DFT results

PW91 run on In1 N4 Sc1 Y2 (I-4m2, no. 119), +4.5% isotropic strain within the (001) plane (remark: doubtful) finished: harmonic average of the effective mass of holes over crystal directions = 0.359 m₀
GGA-PBEsol run on K1 Na1 Nb1 O6 Ta1 (Pmmm, no. 47), -1.6% isotropic strain within the (100) plane (remark: doubtful) finished: harmonic average of the effective mass of holes over crystal directions = 1.507 m₀
GFN1-xTB (tight binding) run on Ag1 Br2 Cu1 (P3m1, no. 156), +0.5% isotropic strain within the (0001) plane (remark: doubtful) finished: harmonic average of the effective mass of holes over crystal directions = 2.879 m₀
LDA run on magnesium metagermanate ilmenite, [11-20] axis strained uniaxially by +1.5% (remark: doubtful) finished: harmonic average of the effective mass of holes over crystal directions = 1.971 m₀
GGA-PBEsol run on LaLuTa2O8 (P2), on the lattice of YLuTa2O8 (remark: doubtful) finished: harmonic average of the effective mass of holes over crystal directions = 1.467 m₀
GGA-PBE run on Zn6SSe3Te2 (P3m1) finished: harmonic average of the effective mass of holes over crystal directions = 0.216 m₀, VRH shear modulus G = 25.39 GPa, aggregate Young's modulus Y (VRH) = 65.55 GPa, C11 = 90.90 GPa, C12 = 34.48 GPa
PBE+D3 run on Au3 K1 S2 (C2/m, no. 12), -1.5% isotropic strain within the (001) plane (remark: doubtful) finished: harmonic average of the effective mass of holes over crystal directions = 0.357 m₀
LDA run on S7 Se1 Sn4 (Pm, no. 6) finished: harmonic average of the effective mass of holes over crystal directions = 0.711 m₀
GGA-PBEsol run on Pb2 S1 Se1 (P-3m1, no. 164) finished: harmonic average of the effective mass of holes over crystal directions = 0.255 m₀
optB88-vdW run on Ca2 Mo1 O8 W1 (C2, no. 5), [010] axis strained by -3.6%, remaining dimensions unchanged finished: harmonic average of the effective mass of holes over crystal directions = 3.211 m₀
r²SCAN run on Li2BaTa2O7 (I4/mmm) finished: harmonic average of the effective mass of holes over crystal directions = 1.446 m₀
vdW-DF-cx run on Al8Te2Se3S3 (Cm) finished: harmonic average of the effective mass of holes over crystal directions = 0.672 m₀